Calculated properties

| Compound | System | Method | Mean travel of the anions relative to the cations [Å] | Effective charge of an anion over its travel [e] |
|---|---|---|---|---|
| Pca2₁ Hf0.5Zr0.5O2 with 3.12% Mg on cation sites, compensated by vacancies on 1.56% of O sites | ε = 0% (biaxial), (111) film, Zr16Hf15MgO63 SQS supercell, uniform P reversal, spacer and polar layers trading places | r2SCAN+rVV10 | 0.547 | -1.96 |
| polar o-phase (Pca21) HfO2 containing uncompensated O vacancies at a site concentration of 4.69% | Pbcm-mediated uniform switching, O displaced through the metal planes, Hf32O61 supercell, no external stress | r2SCAN+rVV10 | 0.694 | -2.05 |
| Pca2₁ HfO2 with 3.12% Mg on cation sites, compensated by vacancies on 1.56% of O sites | (001)-oriented film at -3% epitaxial strain, biaxial, one Hf31MgO63 special quasirandom structure, uniform switching through the t-phase | r2SCAN+rVV10 | 0.580 | -2.05 |
| Lu,Nb-codoped polar orthorhombic HfO2 (Pca2₁) with 6.25% Lu and 6.25% Nb on the cation sites | stress-free, one Hf28Lu2Nb2O64 SQS, homogeneous ferroelectric reversal along the tetragonal-mediated path | r2SCAN+rVV10 | 0.572 | -1.96 |